DFT results

As measured, NpAl4 (Imma) has a density of 6.037 g/cm³ (X-ray density). According to r2SCAN, NpAl4 [Imma] has a density of 6.03 g/cm³, an energy above competing phases of -14 meV/atom, a cohesive energy of 4.06 eV/atom and a states at Fermi level of 0.28 per eV per atom.